Within r2SCAN+rVV10, Bi₂SCl in R3̄m is found to have a calculated band gap of 0.0 eV.

MoVRbO₆ in P1 was studied in HSE06, where its calculated band gap equals 3.6 eV.

half-Heusler CdLiSb was studied in HSE06, where its calculated band gap equals 1.0 eV.

LiYMgAs2 in P3m1 was studied in HSE06, where its calculated band gap equals 1.4 eV.

Within HSE06, Y₂CI₂ in P3̄m1 is found to have a calculated band gap of 1.1 eV.

KICl₄ in I4/mcm was studied in G0W0 with spin-orbit coupling, where its calculated band gap equals 4.7 eV.

Sn₃Co₂Te₃ in R3̄ was studied in HSE06, where its calculated band gap equals 0.8 eV.

Si₂B₃O₄N₃ in P1 was studied in DD-r2SCANH, where its calculated band gap equals 7.2 eV.

AgWO₃(OH)·H₂O in P2₁ was studied in r2SCAN+rVV10, where its calculated band gap equals 2.1 eV.

Within r²SCAN, BaSrPd4 in F-43m is found to have a calculated band gap of 0.0 eV.

Within r²SCAN, Ir3Zn2Ge in P-3m1 is found to have a calculated band gap of 0.0 eV.

Within HSE06, rhombohedral PbCsF₃ is found to have a calculated band gap of 4.7 eV.